DFT results

* BaBiO2I (I4mm): DFT (r2SCAN) ε<sub>s</sub> 26.8
* K3CuC4N4 (R3c): DFT-PBEsol ε<sub>s</sub> 6.1
* Sc3In3Al2N8 (P2/m): DFT-PBEsol ε<sub>s</sub> 49.0
* HfSn<sub>2</sub>O<sub>6</sub> (P-31m): N12 ε<sub>s</sub> 17.0
* K<sub>2</sub>H<sub>2</sub>SSe (Pm): DFT-PBEsol ε<sub>s</sub> 6.6
* Al2 S1 Se1 Te1 (#9): DFT (r2SCAN) ε<sub>s</sub> 8.1
* TiAuGa (F-43m): DFT-PBEsol (remark: doubtful) ε<sub>s</sub> 28.0
* La<sub>3</sub>InS<sub>6</sub> (R3): DFT (r2SCAN) ε<sub>s</sub> 18.1
* CuGaC<sub>4</sub>N<sub>4</sub> (P-43m): DFT (LDA) ε<sub>s</sub> 3.4
* MgCd<sub>2</sub>S<sub>3</sub> (P-3m1): DFT-PBEsol ε<sub>s</sub> 24.4
* LiBSe2 (I-42d), at 4.5 GPa: BLYP ε<sub>s</sub> 7.8
* BaGeF4 (Amm2): SG4 ε<sub>s</sub> 10.7
* GeHfO<sub>3</sub> (R3m): DFT-PBEsol ε<sub>s</sub> 15.2
* Mg<sub>2</sub>Zn<sub>2</sub>STe<sub>3</sub> (Pmm2), +1% strain applied along the [100] axis: DFT-PBEsol (remark: doubtful) ε<sub>s</sub> 9.9
* Ba2AlNbO6 (Fm-3m), at 1.5 GPa: DFT (r2SCAN) ε<sub>s</sub> 26.2
* Ac<sub>2</sub>SeSCl<sub>2</sub> (P-4m2): DFT-PBEsol ε<sub>s</sub> 12.6
* Sr<sub>2</sub>ThLi<sub>2</sub>S<sub>5</sub> (C2/m): DFT-PBEsol ε<sub>s</sub> 14.7
* Cs2AlCl5 (I4mm): DFT (r2SCAN) ε<sub>s</sub> 4.9
* MgGa<sub>2</sub>Se<sub>2</sub>Te<sub>2</sub> (C2), (100) in-plane biaxial strain of -1%: DFT (r2SCAN) ε<sub>s</sub> 9.6
* In<sub>2</sub>Al<sub>3</sub>N<sub>5</sub> (R3m), at a pressure of 10 GPa: DFT (r2SCAN) ε<sub>s</sub> 9.2
* OsSi<sub>4</sub>Sb<sub>4</sub> (P1): DFT-PBEsol (remark: doubtful) ε<sub>s</sub> 24.9
* Cs2AlH5 (P4/mmm): DFT (r2SCAN) ε<sub>s</sub> 19.4
* Al<sub>2</sub>CS (P-4m2): DFT-PBEsol ε<sub>s</sub> 10.8
* CaGa<sub>2</sub>SiPN<sub>3</sub> (Cm): DFT-PBEsol ε<sub>s</sub> 14.2
* SnHfSiGeO<sub>7</sub> (P1), -2.4% strain applied along the [001] axis: DFT-PBEsol ε<sub>s</sub> 20.2
* monoclinic Zn2K3RbAs2H2 (Pm, No. 6), ε_[001] = -2.4%, uniaxial: DFT (r2SCAN) ε<sub>s</sub> 9.0
* Ca2SF2 (I4/mmm): r2SCAN+D4 ε<sub>s</sub> 15.2
* scheelite-type strontium molybdate, +1.5% biaxial strain in (001), no Poisson relaxation: DFT (r2SCAN) ε<sub>s</sub> 9.6 [measured: unstrained SrMoO4 (I41/a): static permittivity = 9.49 (ceramic, microwave frequency)]
* CaPb<sub>2</sub>Te<sub>3</sub> (Immm): DFT-PBEsol (remark: doubtful: it relaxed to a cell whose proportions differ from the given one's by over 8%) ε<sub>s</sub> 55.1
* BaO<sub>2</sub> (barium peroxide) (Cmcm), -1.2% strain applied along the [010] axis: DFT-PBEsol ε<sub>s</sub> 8.4 [measured: unstrained BaO2 (C11, I4/mmm): static permittivity = 10.7 (at 2 MHz)]
* FrAu<sub>2</sub>CuSe<sub>2</sub> (C2/m), -2% strain applied along the [010] axis: DFT-PBEsol ε<sub>s</sub> 8.8
* MgMoN2 (P63/mmc), +1% uniaxial strain along [0001]: DFT (r2SCAN) ε<sub>s</sub> 15.4